Calculated properties

| formula | symmetry | system | method | remark | result |
|---|---|---|---|---|---|
| HfTi3C2N2 | Pmmm | O substituting for N (next to 2 Hf and 4 Ti), 25% O | LDA | - | density of electronic states g(E) within roughly 0.4 eV on either side of the Fermi level 0.291 states/eV per atom |
| LaPt$_{2}$Ag$_{3}$ | #191 | Y substitutional on La, substituted fraction x = 1/6 | r2SCAN | - | density of electronic states g(E) within roughly 0.4 eV on either side of the Fermi level 0.334 states/eV per atom |
| Nb$_{3}$B$_{2}$ | #127 | - | r2SCAN | - | density of electronic states g(E) within roughly 0.4 eV on either side of the Fermi level 0.290 states/eV per atom |
| Hf2TiInC | P2/m | Cd substituting for In, 1 in 6 | PBEsol | doubtful: it relaxed to a cell whose proportions differ from the given one's by over 8% | density of electronic states g(E) within roughly 0.4 eV on either side of the Fermi level 0.628 states/eV per atom |
| Si4C | C2/m | - | SCAN | - | density of electronic states g(E) within roughly 0.4 eV on either side of the Fermi level 0.113 states/eV per atom |
| Ru$_{6}$CuRhAl$_{16}$ | #12 | - | MS-PBEl | - | density of electronic states g(E) within roughly 0.4 eV on either side of the Fermi level 0.227 states/eV per atom |
| ordered VZn$_{0.5}$Hg$_{1.5}$Ga | #69 | - | r2SCAN | - | density of electronic states g(E) within roughly 0.4 eV on either side of the Fermi level 0.512 states/eV per atom; Hill-averaged shear modulus G$_{H}$ 49.44 GPa; aggregate Young's modulus Y (VRH) 130.1 GPa; mixing energy relative to VZn$_{2}$Ga and VHg$_{2}$Ga in the P4/mmm structure 32.06 meV/atom; VRH Poisson's ratio 0.316; polycrystalline longitudinal sound velocity 4.033 km/s |
| Cu$_{4}$Al$_{3}$ | #148 | neutral H interstitial, supercell size: 28 atoms | mBEEF | - | density of electronic states g(E) within roughly 0.4 eV on either side of the Fermi level 0.215 states/eV per atom |
| SnGe$_{5}$ | #11 | Si substitutional on Sn, substituted fraction x = 1/8 | HSE06 | - | density of electronic states g(E) within roughly 0.4 eV on either side of the Fermi level 0.026 states/eV per atom |
| ordered Ba$_{0.5}$Ca$_{0.5}$IrN | #115 | neutral Ir vacancy, supercell size: 24 atoms | r2SCAN | - | density of electronic states g(E) within roughly 0.4 eV on either side of the Fermi level 0.249 states/eV per atom |
| FeAl$_{6}$ | #63 | - | PBEsol | - | density of electronic states g(E) within roughly 0.4 eV on either side of the Fermi level 0.338 states/eV per atom |
| Ti2ZnAl | P4/mmm | neutral Ti-on-Al antisite, 32-atom cell | HISS | - | density of electronic states g(E) within roughly 0.4 eV on either side of the Fermi level 0.682 states/eV per atom |
| RuOs$_{3}$P$_{2}$O$_{10}$ | #12 | - | N12 | - | density of electronic states g(E) within roughly 0.4 eV on either side of the Fermi level 0.182 states/eV per atom |
| ordered Hf$_{0.5}$Ti$_{0.5}$In$_{0.5}$Al$_{0.5}$ | #99 | neutral Al vacancy, supercell size: 32 atoms | PBEsol | - | density of electronic states g(E) within roughly 0.4 eV on either side of the Fermi level 0.835 states/eV per atom |
| 1T-platinum(IV) selenide | #164 | Au substitutional on Pt, substituted fraction x = 1/9 | SCAN+rVV10 | - | density of electronic states g(E) within roughly 0.4 eV on either side of the Fermi level 0.267 states/eV per atom |
| Ca$_{2}$Rh$_{3}$P | #166 | neutral Ca antisite on the Rh site, supercell size: 24 atoms | PBEsol | - | density of electronic states g(E) within roughly 0.4 eV on either side of the Fermi level 0.485 states/eV per atom |